Computed values

SiO2 on (11-20)-oriented SiC (4H polytype), C atom (bonded to 3 Si at 1.77 to 1.78 Å; 2.1 Å from the defect's centre; 5.5 Å into the 4H-SiC from the interface) at a Si vacancy (charge -3; spin moment 1 μB; 3.8 Å into the 4H-SiC from the interface) in a stack; HSE06 hybrid DFT (remark: one small model of the interface); ground-state intrinsic atomic orbital (IAO) charge on the carbon atom: -1.19 e